| Compound | System | Method | Result |
|---|---|---|---|
| bare Mo(110) | tricarbonyl(cycloheptatriene)molybdenum adsorbed on a full inhibitor layer of butylphosphonic acid (bound by BuPO3H2 → PC4H10O3* + ½ H2; 5.9 per nm²), 1.54 nm² cell | r2SCAN+rVV10 | shortest distance from the molecule's H to an inhibitor's H 2.27 Å; height of the precursor's Mo above the undisturbed layer's top heavy atom 3.7 Å; net Bader charge of the adsorbed molecule -0.13 e |
| Cu (111), bare | tricarbonyl(trimethylenemethane)ruthenium adsorbed on a full inhibitor layer of pivalic acid (bound by tBuCOOH → C5H9O2* + ½ H2; 3.4 per nm²), slab cell with a surface area of 1.48 nm² | r2SCAN+rVV10 | shortest distance from the molecule's H to an inhibitor's H 2.16 Å; height of the precursor's Ru above the undisturbed layer's top heavy atom 3.4 Å; net Bader charge of the adsorbed molecule -0.01 e |